Computed values

compound; space group; system; theory; remark; result
H interstitial in low-density amorphous InGaZnO4 (5.53 g/cm³); -; sample #7, 168 atoms; HISS + transition-state theory with r2SCAN prefactors; "a learned potential made the glass; the activation energy is too high, to judge by measurements"; "log10 D (cm²/s) at 100 °C, q = +1 -19.3; log10 D (cm²/s) at 200 °C, q = +1 -15.5; log10 D (cm²/s) at 300 °C, q = +1 -13.0; log10 D (cm²/s) at 400 °C, q = +1 -11.2"
the aqueous cleavage of the Si-Ge bond of Si(GeH3)(OH)2-GeH3 (a cluster model of SiGe) by NH2O⁻; -; 3 further explicit waters, etchant at 1 mol/L, associative path; ωB97M-V/SMD//B3LYP-D4; "this method missed its lab check; the change with temperature is unreliable; ωB97M-V's barriers for Ge and SiGe are far above those from measured etch rates"; "maximum Gibbs energy rise from the reactants or any minimum to a later transition state at 80 °C 39.1 kJ mol⁻¹; log10 of the per-bond transition state theory rate in s⁻¹ at 80 °C in 1 M etchant 7.1"
low quartz (SiO2); -; H_{i}–Ga_{Si} complex, spin magnetic moments of 0 and 1 μB in charge states 0 and -1, respectively; r²SCAN; "it has rearranged away from the named sites; one charge is never the lowest (negative U); this method missed its lab check"; "charge-state transition level (0/−1) referenced to the VBM 6.31 eV; charge-state transition level (0/−1) under the CBM 0.30 eV"
YAG (Y3Al5O12); Ia-3d, cubic; As_{i}; r2SCAN with HSE06 band edges; "a lower state may be missing; the host's gap may be too narrow"; "charge-state transition level (+1/−1) referenced to the VBM 4.44 eV; charge-state transition level (+1/−1) under the CBM 1.81 eV"
solid Sn(S2CNEt2)2(Me)2; -; molecular crystal, space group C2/c, Z = 6 in the primitive cell; rev-vdW-DF2; "this method missed its lab check on differences between like compounds; probably too high, as the crystal has no thermal expansion or disorder"; molar entropy of sublimation at T = 298 K and p = 1 bar 253 J/(mol K)
splitting of the silicon–chlorine bond of Si(SiH3)3–Cl (a cluster mimicking silicon etched with a halogen) by HF2⁻ in water; -; microsolvated by 3 additional H2O, c(etchant) = 1 mol/L, direct path without an adduct; LC-ωPBE-D3(BJ)/SMD//B3LYP-D4; "this method missed its lab check; rough, as its top isn't a saddle"; "activation free energy at 25 °C (largest rise from the reactants or any earlier minimum, on or off the pathway) 56.9 kJ mol⁻¹; log10 of the per-bond transition state theory rate in s⁻¹ at 25 °C in 1 M etchant 2.8"
clean a-Al2O3 surface; -; reaction Ru(EtCp)2 → Ru(EtCp)* + EtCp* (Ru(EtCp)2 = bis(ethylcyclopentadienyl)ruthenium), in-plane cell area 1.11 nm²; optB88-vdW//r2SCAN+rVV10; "r2SCAN+rVV10 missed its lab check on barriers; one patch of a glass that a learned potential made; the saddle covers only part of the step"; transition-state energy relative to the separated reactants 0.34 eV
gas-phase reaction Mo(OiPr)5 → MoH(OiPr)4 + Me2CO; -; -; r2SCAN-D4//PBE0-D3(BJ); not checked against measurements; molar enthalpy of reaction, Δ_rH_m, at 298 K 169.6 kJ mol⁻¹